Au(001) on In2O3(110) (bixbyite structure); r2SCAN+rVV10 with HSE06 band edges; electron injection barrier 0.47 eV
ZnTe/InAs0.6875P0.3125 on GaSb(110); HSE06 + spin-orbit coupling (remark: this method failed a lab check: barrier for electrons); Ec(second layer) - Ec(first layer) -1.496 eV
Zn0.8125Mg0.1875Se/GaAs heterojunction on GaAs(110); HSE06 + spin-orbit coupling (remark: this method failed a lab check: barrier for electrons); Ec(second layer) - Ec(first layer) -0.106 eV
orthorhombic W2C(101)/tetragonal HfO2(101); r2SCAN+rVV10; minimum interfacial distance 2.16 Å; interfacial dipole shift 0.48 eV
orthorhombic SrSnO3(001)/orthorhombic P(010); r2SCAN+rVV10; work of separation W_sep 0.72 J m⁻²; minimum interfacial distance 1.52 Å; interfacial dipole shift 0.63 eV
antifluorite Rh2P(111)/apatite Ca5P3O12F(11-20); r2SCAN+rVV10 (remark: this method failed a lab check: work of separation); work of separation W_sep 0.67 J m⁻²
L21 Co2MnGe(100)/L-Mg2NF(001); r2SCAN+rVV10; minimum interfacial distance 1.92 Å; interfacial dipole shift 1.81 eV
orthorhombic CrB(010)/rhombohedral KErS2(10-14); r2SCAN+rVV10 with HSE06 band edges (remark: this method failed a lab check: a barrier's change between two metals on one substrate; 4f levels left out); electron injection barrier 0.96 eV; hole injection barrier 2.24 eV
δ-Ni2Si(001)/TiO2(100) (P42/mnm); r2SCAN+rVV10 (remark: this method failed a lab check: work of separation); work of separation W_sep 1.27 J m⁻²
In0.4375Ga0.5625As/In0.5625Ga0.4375As0.9375P0.0625 on InP(001); HSE06 + spin-orbit coupling; Ec(second layer) - Ec(first layer) -0.011 eV; Ev(first layer) - Ev(second layer) 0.043 eV; calculated band gap of the first layer 0.627 eV; calculated band gap of the second layer 0.659 eV
P63/m AcCl3(10-10) on P63/m PrBr3(10-10); r2SCAN+rVV10 with HSE06 band edges (remark: 4f levels left out); Ev(film) - Ev(substrate) -1.09 eV; Ec(film) - Ec(substrate) 0.88 eV
rhombohedral CaCN2(11-20)/trigonal La2O2S(01-11); r2SCAN+rVV10 with HSE06 band edges; Ev(film) - Ev(substrate) -0.06 eV; Ec(film) - Ec(substrate) 0.71 eV
Ti0.8Be0.2O1.8/4H-SiC; dielectric-dependent PBE0 (remark: a learned potential made the glass); calculated band-gap energy of the gate insulator 4.791 eV
Ta deposited on 3C-SiC(110); DFT (r2SCAN); interfacial energy σ 1.77 J m⁻²
CdS0.3125Se0.5625Te0.125/ZnTe heterojunction on ZnTe(110); HSE06 + spin-orbit coupling; Ec(second layer) - Ec(first layer) 1.327 eV; Ev(first layer) - Ev(second layer) -0.667 eV; calculated band gap of the first layer 1.329 eV; calculated band gap of the second layer 1.989 eV
amorphous Nb0.9Dy0.1O1.75N0.44 on 4H-SiC; r2SCAN with hybrid band edges (remark: a learned potential made the glass; this method failed a lab check: barrier for electrons; 4f levels left out); Ec(insulator) - Ec(semiconductor) -0.559 eV
Zn0.9Y0.1O1.05/4H-SiC; dielectric-dependent PBE0 (remark: a learned potential made the glass); calculated band-gap energy of the gate insulator 3.213 eV
Bi-doped CoSi2/Si(001) interface, 7-fold model (Bi on Si site), areal density 0.84 × 10¹⁴ cm⁻²; DFT (r2SCAN) (remark: an idealized interface; this method failed its lab check); change in n-type Schottky barrier height (doped − undoped) -0.23 eV
Ti2Ga on CdZnTe2(001); DFT (r2SCAN); interfacial energy σ 0.28 J m⁻²
tetragonal PbClF(001)/tetragonal PrOI(001); r2SCAN+rVV10; work of separation W_sep 0.34 J m⁻²; minimum interfacial distance 3.67 Å; interfacial dipole shift 0.51 eV
MoSi2(110)/Si(001) interface; hybrid DFT (HSE06) (remark: an idealized interface; the same calculation in r2SCAN failed its lab check); barrier height for electrons (ΦB,n) 0.82 eV; Schottky barrier height to p-type material, φBp 0.33 eV
SrGe on Si(110); DFT (r2SCAN); interfacial energy σ 0.64 J m⁻²
orthorhombic CaAg(010)/rhombohedral AlF3(0001); r2SCAN+rVV10; minimum interfacial distance 2.17 Å; interfacial dipole shift -3.70 eV
MoRu on amorphous ZrO2; r2SCAN with HSE06 band edges (remark: a learned potential made the glass; doubtful); hole injection barrier 3.754 eV